We ran HSE06 on a Zn-vacancy complex (VSi–ZnSi) in diamond cubic Si (charge -1, spin 1/2, about Cs symmetry, nucleus: Si with 4 Si at 2.36 to 2.38 Å, 4.01 Å from the atom with the most spin) (remark: the isotropic part lacks core polarization) and found that its Si-29 contact hyperfine constant is -12.0 MHz and its A_dip(²⁹Si) (A∥ = A_iso + 2A_dip) is -2.05 MHz.